{"formula": "H + Mo system (two neutral atoms in free space)", "case": "lowest state found, referenced to the free atoms", "xc": "scalar-relativistic MP2", "remark": "not checked against measurements", "energy relative to the separated atoms at R = 0.07 Å [eV]": 5011.1, "energy relative to the separated atoms at R = 0.1 Å [eV]": 2934.2, "energy relative to the separated atoms at R = 0.125 Å [eV]": 2036.4, "energy relative to the separated atoms at R = 0.15 Å [eV]": 1478.0, "energy relative to the separated atoms at R = 0.2 Å [eV]": 861.1, "energy relative to the separated atoms at R = 0.25 Å [eV]": 557.2}